Calculated properties

formula & symmetry & system & theory & remark & result \\
\hline
NiAg4Sn & C2/m & - & MACE-MPA-0 (machine-learned potential) & doubtful: it relaxed to a cell whose proportions differ from the given one's by over 8% & formation energy 0.07 eV/atom \\
Cu$_{2}$NaKSe$_{2}$ & #164 & (0001) biaxial strain, ε = -3% & DFT-LDA & - & energy relative to the unstrained cell 21.97 meV/atom; mean in-plane stress, positive in tension -6.026 GPa \\
NbMo2SiC4 & P3m1 & - & BLYP & - & density of states within about 0.2 eV of the Fermi level 0.128 states/eV per atom \\
ordered Mg$_{0.8}$Cd$_{0.2}$S & #160 & - & TM & - & calculated smallest direct gap 2.439 eV \\
Cs$_{4}$AsI & #166 & - & DFT-LDA & - & volume 52.4 Å³/atom \\
GeS$_{2}$ & #122 & under 4 GPa & PET-OMat-S (machine-learned potential) & - & mean lattice thermal conductivity at 300 K 5.366 W/(m K); lattice thermal conductivity across the c axis at 300 K 4.159 W/(m K); lattice thermal conductivity along the c axis at 300 K 7.781 W/(m K); mean lattice thermal conductivity at 300 K with a single isotope of each element 5.558 W/(m K) \\
Ni$_{4}$CaO$_{8}$ & #166 & -1.5% [0001] uniaxial strain & v2-sregTM & - & density of states within about 0.4 eV of the Fermi level 0.431 states/eV per atom; spin polarisation near the Fermi level 28.75 %; largest spin moment on one atom 1.531 μB \\
ScGaAl2N4 & R3m & - & DFT (PBEsol) & - & lowest optical phonon at the zone centre (negative if imaginary) 76.94 cm⁻¹; mean electronic relative permittivity 5.690; long-wavelength refractive index (mean over directions) 2.385; birefringence (extraordinary less ordinary index) -0.034 \\
V$_{2}$YDyO$_{8}$ & #119 & - & r2SCAN meta-GGA & - & largest spin moment on one atom 4.860 μB; energy of mixing from YVO4 and DyVO4 in the I41/amd structure 0.038 meV/atom \\
PdBaTe$_{2}$ & #119 & - & WC & - & volume 29.9 Å³/atom \\
W$_{5}$Nb$_{3}$ & #229 & - & PET-MAD-S 1.6 (machine-learned potential) & - & formation energy -0.03 eV/atom \\
AlZrY & #129 & - & DFT (PBEsol) & - & elastic constant C33 103.0 GPa; elastic constant C44 26.34 GPa; Drude plasma energy (mean over directions) 2.822 eV; Drude plasma energy (in the basal plane) 2.906 eV; Drude plasma energy (along c) 2.646 eV; resistivity times mean free path, ρλ (mean over directions) 17.73 10⁻¹⁶ Ω m² \\
rock-salt CdSe & - & (001) biaxial strain, ε = +2% & DFT (PBEsol) & - & density of states within about 0.2 eV of the Fermi level 0.295 states/eV per atom; mean Fermi velocity 4.092 10⁵ m/s; energy relative to the unstrained cell 6.874 meV/atom; mean in-plane stress, positive in tension 2.404 GPa \\
SnCa$_{4}$P & #123 & - & DFT-LDA & - & density of states within about 0.4 eV of the Fermi level 0.397 states/eV per atom; highest zone-centre vibration of the computed cell 223.9 cm⁻¹ \\
cubic double perovskite TaScBa$_{2}$O$_{6}$ & - & - & r2SCAN meta-GGA & without LO-TO splitting & highest zone-center phonon frequency 812 cm-1 \\
Ru$_{3}$TaGe$_{2}$ & #123 & +1.6% [001] uniaxial strain, lateral dimensions fixed & DFT (PBEsol) & - & density of states within about 0.2 eV of the Fermi level 0.609 states/eV per atom; uniaxial stress, positive in tension 5.751 GPa \\
Sc$_{2}$Se$_{3}$ & #148 & - & DFT-LDA & - & hole mass (harmonic mean over directions) 0.302 m_e \\
cinnabar-type HgO & - & - & MACE-MPA-0+D3(BJ) (machine-learned potential) & - & lowest optical phonon at the zone centre (negative if imaginary) 43.12 cm⁻¹ \\
SnInZnMg & #156 & - & PET-MAD-S 1.6 (machine-learned potential) & - & formation energy 0.02 eV/atom \\
Al$_{4}$N$_{3}$Sb & #156 & under 3 GPa & PET-OMAD-S (machine-learned potential) & - & volume 13.5 Å³/atom \\
In3Ga2N4As & R3m & +2.25% uniaxial strain along [0001], other dimensions held & r2SCAN meta-GGA & - & density of states within about 0.2 eV of the Fermi level 0.052 states/eV per atom; energy relative to the unstrained cell 5.738 meV/atom; uniaxial stress, positive in tension 5.118 GPa \\
BaNi3Ag2 & P6/mmm & - & HSE06 hybrid DFT & doubtful: a missing or small moment may come from starting with too little spin, or none & elastic constant C33 172.2 GPa; elastic constant C44 37.22 GPa \\
CdZn7Se2Te6 & Pmm2 & -0.8% biaxial strain in the (010) plane & r2SCAN meta-GGA & - & lowest optical phonon at the zone centre (negative if imaginary) 31.89 cm⁻¹; mean electronic relative permittivity 7.547; long-wavelength refractive index (mean over directions) 2.747 \\
RbIO$_{3}$ & #31 & - & DFT (PBEsol) & - & refractive index at 193 nm 1.835 \\
MoCa$_{2}$O$_{5}$ & #5 & under 9 GPa & PET-OMAD-S (machine-learned potential) & - & volume 13.4 Å³/atom \\
Cr$_{3}$W$_{2}$Si & #38 & - & MACE-MPA-0 (machine-learned potential) & without LO-TO splitting & highest zone-center phonon frequency 306 cm-1 \\
Pt$_{3}$Sc$_{4}$ & #166 & - & HSE06 hybrid DFT & - & calculated band gap 0.00 eV \\
ZnCaSr$_{2}$Ba & #123 & - & r2SCAN meta-GGA & doubtful & Drude plasma energy (mean over directions) 2.369 eV; resistivity times mean free path, ρλ (mean over directions) 27.69 10⁻¹⁶ Ω m² \\
Co2Sn3Pb & Fmm2 & - & r2SCAN meta-GGA & doubtful: the cell and its end members may not have kept one structure & energy of mixing from CoSn2 and CoPb2 in the I4/mcm structure 20.93 meV/atom \\
GaLuSe$_{2}$ & #166 & - & PET-OMat-S (machine-learned potential) & - & formation energy -1.23 eV/atom \\
Rb$_{2}$SbF$_{5}$ & #63 & - & WC & - & calculated band gap 4.78 eV \\
InTa$_{3}$ & #123 & +2.4% biaxial strain in (100), no Poisson relaxation & PET-MAD-S 1.6 (machine-learned potential) & without LO-TO splitting & highest zone-center phonon frequency 158 cm-1 \\